DFT results

Formula  Symmetry  Case  Functional  Result
La2Y2Lu2O9  P3m1  uniaxial strain ε = -2.4% along [0001]  r2SCAN  cell volume per atom 14.0 Å³ per atom
GeSi3  P3m1  +3% biaxial strain in the (0001) plane  CHGNet 0.3.0 (machine-learned potential)  lowest zone-center optical phonon frequency (negative if imaginary) 61.71 cm^-1